{"compound": "amorphous HfO2 and amorphous SiO2 between TiN(001) electrodes with 1.7 more O per nm²", "system": "Si atom (bonded to 3 O at 1.66 to 1.69 Å and 1 Ti at 2.87 Å; 1.1 Å from the defect's centre; 3.0 Å into the amorphous SiO2 from the electrode's outer plane) at an O vacancy (2.0 Å into the amorphous SiO2 from the electrode's outer plane) in a stack", "method": "r2SCAN ΔSCF", "remark": "atoms' shifts narrowly missed their lab check; one small model of the interface; the stack has a lower, rebuilt form; the oxide's binding energies are probably too high", "core-level Si 2p binding energy (from the Fermi level, calibrated to one measured line) [eV]": 101.20}
{"compound": "extra O atom at an interstitial site near the amorphous Al2O3/amorphous InGa3Zn2O8 interface", "system": "6.9 Å inside a-InGa3Zn2O8 from interface 2, coordinated by 2 O (q = +2) or by 1 Ga and 2 In (q = -2)", "method": "TASK", "remark": "one site in one model; shallow levels aren't counted; includes a wider rearrangement of the stack; the defect moves or rebonds away from this site; its depth differs with its charge", "stable charge with the Fermi level at the VBM of amorphous InGa3Zn2O8 [e]": 2, "stable charge with the Fermi level at the CBM of amorphous InGa3Zn2O8 [e]": -2}
{"compound": "InAlP2", "space_group": "P-4m2", "system": "Zr on In's site", "method": "HSE06", "remark": "a lower state may be missing; this method missed its lab check on levels", "emission width at 300 K (hole capture at charge 0) [eV]": 0.23}
{"compound": "first TS of aqueous acid hydrolysis involving H3O⁺ that cleaves the Si-N bond of the silicon nitride model cluster SiF3-NHSiH3", "system": "4 further explicit waters, etchant at 1 mol/L, associative path; at this point: Si-O forms", "method": "ωB97M-V/SMD//B3LYP-D4", "Si-N Wiberg bond order (bond to the leaving group)": 0.84, "intrinsic atomic orbital charge on the central Si [e]": 2.01, "intrinsic atomic orbital charge on the leaving N [e]": -1.19, "Si-O Wiberg bond order (forming bond)": 0.23}